DFT results

| Compound | Space group | System | Functional | Remark | Result |
|---|---|---|---|---|---|
| Zr5GaIn2 | I4/mcm, tetragonal | - | PET-OMat-S (machine-learned potential) | - | volume per atom 21.9 Å³ per atom |
| Ga3AlP3As | Pm, monoclinic | - | GFN1-xTB (tight binding) | - | Debye temperature (elastic) 362.6 K |
| PtSSe | Cm, monoclinic | two-dimensional crystal, layer number N = 1 | HISS | doubtful: this k-mesh is coarse for a metal | EA 4.65 eV |
| Rb2TlBr3 | Immm | (100) surface, 9.5 Å film | DFT (r2SCAN) | - | calculated minimum direct energy gap 4.062 eV |
| ZrGaSe | P4/nmm, tetragonal | - | DFT (LDA) | - | density of states within about 0.4 eV of the Fermi energy 0.511 states/eV per atom |
| (1 1 0) VW3Cr4 surface | P4/mmm, tetragonal | 4.2 Å thick layer | DFT (r2SCAN) | - | γ_surf 3.38 J/m^2 |
| (11-20) SrVZnF6 surface | P312, trigonal | 10.8 Å thick layer | HISS | - | highest spin moment of any atom 2.458 Bohr magnetons |
| ordered PbS0.9Se0.1 | C2/m, monoclinic | neutral V(S) (site 3 of 5), 40-atom cell, chemical potentials of the pure elements | DFT (LDA) | doubtful: it includes the strain energy of another functional's geometry | defect formation enthalpy ΔH_f 2.54 eV |